Simulation summary

gas-phase protonolysis of the Rh–Cp bond in CpRh(CO)2 by CH3CH2OH, giving Rh(CH3CH2O)(CO)2 + CpH by ωB97X-D3(BJ) -> entropy of activation at 298 K with respect to the free reactants (singlet channel, 1 bar standard state) -176.7 J/(mol K), ZPE(TS) − ΣZPE(isolated reactants) for the singlet path -8.4 kJ mol⁻¹
protolytic elimination of HCl from TaHCl4 + H2 to form TaH2Cl3 in the gas phase by ωB97X-D3(BJ) -> entropy of activation at 298 K with respect to the free reactants (singlet channel, 1 bar standard state) -109.4 J/(mol K), ZPE(TS) − ΣZPE(isolated reactants) for the singlet path 8.4 kJ mol⁻¹
the gas-phase protolysis MoH2(EtCp)2 + CH3OH → MoH(CH3O)(EtCp)2 + H2 by ωB97X-D3(BJ) -> entropy of activation at 298 K with respect to the free reactants (singlet channel, 1 bar standard state) -172.2 J/(mol K), ZPE(TS) − ΣZPE(isolated reactants) for the singlet path -9.5 kJ mol⁻¹
gas-phase protonolysis CrO2Cl2 + HN(CH3)2 → CrO2(N(CH3)2)Cl + HCl by ωB97X-D3(BJ) -> entropy of activation at 298 K with respect to the free reactants (singlet channel, 1 bar standard state) -164.0 J/(mol K), ZPE(TS) − ΣZPE(isolated reactants) for the singlet path -8.8 kJ mol⁻¹
gas-phase ligand exchange via proton transfer TiBr4 + CH3C(O)OH → Ti(CH3C(O)O)Br3 + HBr by ωB97X-D3(BJ) -> entropy of activation at 298 K with respect to the free reactants (singlet channel, 1 bar standard state) -153.3 J/(mol K), ZPE(TS) − ΣZPE(isolated reactants) for the singlet path -9.5 kJ mol⁻¹
gas-phase protolysis Ru(C2H5)Cp(CO)2 + CH3SH → Ru(CH3S)Cp(CO)2 + C2H6 by ωB97X-D3(BJ) -> entropy of activation at 298 K with respect to the free reactants (singlet channel, 1 bar standard state) -166.5 J/(mol K), ZPE(TS) − ΣZPE(isolated reactants) for the singlet path -4.5 kJ mol⁻¹
protolytic elimination of CH4 from SiH3CH3 + H2 to form SiH4 in the gas phase by ωB97X-D3(BJ) -> entropy of activation at 298 K with respect to the free reactants (singlet channel, 1 bar standard state) -110.2 J/(mol K), ZPE(TS) − ΣZPE(isolated reactants) for the singlet path 11.1 kJ mol⁻¹
gas-phase abstraction Ti(N(CH3)2)2Cl2 + NH2 → Ti(CH3NCH2)(N(CH3)2)Cl2 + NH3 by ωB97X-D3(BJ) -> activation entropy at 298 K and 1 bar relative to the separated reactants on the doublet surface -170.1 J/(mol K), zero-point vibrational energy contribution to the enthalpy of activation from separated reactants along the doublet path 2.9 kJ mol⁻¹